* the gas-phase dissociative electron attachment e⁻ + BHBr2 → BHBr + Br⁻: ωB97M-V//ωB97X-D3(BJ) (remark: not checked against measurements) E$_{th}$ (thermochemical, 0 K) 1.17 eV
* dissociative attachment process e + SOF$_3$ → F⁻ + SOF$_2$ in the gas phase: B2GP-PLYP-D3(BJ)//ωB97X-D3(BJ) (remark: not checked against measurements) E$_{th}$ (thermochemical, 0 K) -2.48 eV
* the gas-phase ion-pair formation e⁻ + Si2F6 → SiF3SiF2⁺ + F⁻ + e⁻, parent molecule: hexafluorodisilane: CCSD(T)//ωB97X-D3(BJ) (remark: not checked against measurements) E$_{th}$ (thermochemical, 0 K) 11.77 eV
* gas-phase reaction e + SiCl$_2$(AsH$_3$) → AsH$_3$⁺ + SiCl$_2$ + 2e: B2GP-PLYP-D3(BJ)//ωB97X-D3(BJ) (remark: not checked against measurements) E$_{th}$ (thermochemical, 0 K) 9.91 eV
* gas-phase dissociative electron attachment e⁻ + Nb(NtBu)Br → NbBr + NtBu⁻: r²SCAN-D4//ωB97X-D3(BJ) (remark: not checked against measurements) E$_{th}$ (thermochemical, 0 K) 5.01 eV
* gas-phase dissociative ionization e⁻ + Ge(OH)(acac) → Ge(OH) + acac⁺ (rearranged) + 2 e⁻, acac: acetylacetonato: ωB97M-V//ωB97X-D3(BJ) (remark: not checked against measurements) E$_{th}$ (thermochemical, 0 K) 12.34 eV
* dissociative attachment process e + MoHF$_4$ → H⁻ + MoF$_4$ in the gas phase: PBE0-D3(BJ)//ωB97X-D3(BJ) (remark: not checked against measurements) E$_{th}$ (thermochemical, 0 K) 1.08 eV
* the gas-phase ion-pair formation e⁻ + W(CO)2(PH3) → W(CO)2⁻ + PH3⁺ + e⁻: PBE0-D3(BJ)//ωB97X-D3(BJ) (remark: not checked against measurements) E$_{th}$ (thermochemical, 0 K) 10.20 eV
* dissociative electron ionisation of an isolated RuFCl molecule giving neutral RuCl, F⁺ and 2 outgoing electrons: ωB97M-V//ωB97X-D3(BJ) (remark: not checked against measurements) E$_{th}$ (thermochemical, 0 K) 22.15 eV
* gas-phase dissociative electron attachment e⁻ + WF5(NHtBu) → WF5⁻ + NHtBu: r²SCAN-D4//ωB97X-D3(BJ) (remark: not checked against measurements) E$_{th}$ (thermochemical, 0 K) 1.29 eV
* gas-phase dissociative electron attachment e⁻ + tBuNH2 → CH3C(CH2)(CH3)NH2⁻ + H, parent molecule: tert-butylamine: CCSD(T)//ωB97X-D3(BJ) (remark: not checked against measurements) E$_{th}$ (thermochemical, 0 K) 4.01 eV
* the gas-phase ion-pair formation e⁻ + AlH2(OtBu) → AlH2⁻ + OtBu⁺ (rearranged) + e⁻: ωB97M-V//ωB97X-D3(BJ) (remark: not checked against measurements) E$_{th}$ (thermochemical, 0 K) 9.78 eV